HSE06 predicts that anatase TiO2 (space group I41/amd) has a calculated lowest direct bandgap of 3.916 eV. As measured, TiO2 (I41/amd) has a smallest direct gap of 3.5 eV (anatase).